DFT results

Crystal; Symmetry; Case; Theory; Remark; Result
Hf₂MoPtSi₂; Pmn2₁; vanadium replacing hafnium (9-fold site), 1 in 8; DFT-r2SCAN; -; volumetric strain based on volume per atom -1.396 %
Cs2Te3; Immm; neutral Te vacancy (4-fold site), 35-atom cell; DFT-HSE06; doubtful; M_tot per cell 2 μ_B
BaSrPdAg; F-43m; (110) surface, 10.8 Å film; DFT-HSE06; -; WF 2.15 eV
PbPo; Fm-3m; -; DFT-r2SCAN; -; E_form -0.36 eV/atom
UAu₂; P6/mmm; (10-10) face, 4.1 Å film; rVV10; not the ground state; magnetization M 1.23 μB per atom
FrPbSb; C2/m; -; BEEF-vdW; -; D(E) averaged from about 0.4 eV below to about 0.4 eV above EF 0.222 states/eV per atom
Ti6RuFe; I4/mmm; -; DFT-PBEsol; -; "elastic modulus C33 216.8 GPa; elastic modulus C44 68.49 GPa; VRH Poisson's ratio 0.306; longitudinal sound velocity vl (polycrystalline) 6.249 km/s; polycrystalline transverse sound velocity 3.307 km/s; elastic Debye temperature θD 447.2 K"
V₃Mo₈; C2/m; -; DFT-PBEsol; -; elastic Debye temperature θD 464.5 K
famatinite-type InGa₃N₄; -; (100) face, 11.6 Å film; DFT (LDA); doubtful: it includes the strain energy of another functional's geometry; surface formation energy 2.47 J m⁻²
Pt₃Cu₄Al; R3m; -; DFT-PBEsol; -; D(E) averaged from about 0.4 eV below to about 0.4 eV above EF 0.562 states/eV per atom
In4S2Se3Te; Pm; sheet, 1 layer; r2SCAN+D4; doubtful; E_vac − E_VBM 6.09 eV
RhSn₂; Fm-3m; (110) face, 11.2 Å film; DFT-HSE06; doubtful: it includes the strain energy of another functional's geometry; surface formation energy 0.99 J m⁻²